DFT (r2SCAN) predicts that BaPtZn2Ga (Imm2) has a lightness in the CIE L*a*b* color space of 86, a CIELAB red-green coordinate a* of -4, a CIE b* of 9 and a C*ab of 10.
DFT (r2SCAN) gives U2Pt2Sn (P4_2/mnm, No. 136) a Sn-site Vzz of 2.24 ×10²¹ V/m² and an asymmetry parameter η of the Sn EFG tensor of 0.00.